Task: estimate the r2SCAN meta-GGA result for a neutral V<sub>Pt</sub> center (next to 2 Al, 2 Mo, 2 Nb and 6 Pt) in NbMo<sub>2</sub>Pt<sub>4</sub>Al<sub>4</sub> intermetallic (Cm) (33-site supercell).
Answer: mean outward shift of the defect site's first shell of neighbours -0.049 Å and largest shift of a host atom 0.108 Å

Task: estimate the PET-OMat-S (machine-learned potential) result for cesium rubidium copper antimonide (Cs<sub>3</sub>Rb<sub>2</sub>CuSb<sub>2</sub>) (R-3m).
Answer: formation energy -0.35 eV/atom

Q: What does r2SCAN-L give for Mg<sub>3</sub>Pd<sub>3</sub>Ga<sub>2</sub> intermetallic (Cmcm)?
A: The density of states within about 0.4 eV of the Fermi level is 0.350 states/eV per atom.

Task: estimate the HSE06 hybrid DFT result for a neutral N<sub>C</sub> center in Nb<sub>3</sub>CN<sub>2</sub> (R32) (48-site supercell).
Answer: density of states within about 0.4 eV of the Fermi level 0.284 states/eV per atom